formula  system  theory  result
chalcopyrite cadmium tin diphosphide  -  PET-OMAD-S (machine-learned potential)  average volume per atom 25.0 A^3/atom
cuprite (red copper oxide)  (111) face, d_slab = 5.0 Å  PBE  surface energy per unit area 0.73 J m-2